Computed values

Q: What does r2SCAN+rVV10 give for a free-standing (101) film of 2 cation layers cut from tetragonal (P42/nmc) Hf0.5Zr0.5O2 (indexed on a 3.6 × 3.6 × 5.2 Å cell, Hf and Zr in alternate planes, with 4 × (O replaced by 2 F) on each face per 45 Å² cell) (remark: not checked against measurements)?
A: The bulk energy of the parent phase with respect to monoclinic P21/c bulk is 94.9 meV per cation.

Task: estimate the one-shot HSE06 on r2SCAN+rVV10 orbitals and geometries result for a free-standing ZrO2 slab (parent phase: tetragonal P42/nmc, orientation: (001), cation layers: 8) (hkl in the 3.6 × 3.6 × 5.2 Å cell setting, O → 2 F substitution at a coverage of 2 per 26 Å² on each surface) (remark: not checked against measurements).
Answer: bulk energy of the parent phase with respect to monoclinic P21/c bulk 96.6 meV per cation

Q: What does LDA on r2SCAN+rVV10 geometries give for a free-standing (101) film of 5 cation layers cut from tetragonal (P42/nmc) HfO2 (indexed on a 3.6 × 3.6 × 5.2 Å cell, with 4 HF taken up on each face per 45 Å² cell) (remark: not checked against measurements)?
A: The bulk energy of the parent phase with respect to monoclinic P21/c bulk is 114.6 meV per cation.